formula & symmetry & case & functional & volume [A^3/atom] \\
\hline
hexagonal PtIr2Cu3 & P-6m2 & +2.25% equibiaxial strain in (0001) & r2SCAN & 13.7 \\
Sr2ZnAsSb & P21/m & - & rev-vdW-DF2 & 31.4 \\